AlCd<sub>2</sub>Ga<sub>3</sub>S<sub>8</sub> (space group C2) by DFT-r2SCAN -> energy of mixing from CdGa2S4 and CdAl2S4 in the I-4 structure 0.586 meV/atom
CdAlGaS4 (space group I-4) by LAK (remark: doubtful: it includes the strain energy of another functional's geometry) -> energy of mixing from CdGa2S4 and CdAl2S4 in the I-4 structure 0.879 meV/atom